DFT results

| Crystal | Symmetry | Case | Functional | Average nearest-neighbor distance [Å] | Extent of the slab's atomic coordinates along the surface normal [Å] | Closest atom–atom distance [Å] |
|---|---|---|---|---|---|---|
| Zn4SSeTe2(010) | Cm, monoclinic | film thickness 10.4 Å | GGA-PBE | 2.436 | 8.992 | 2.285 |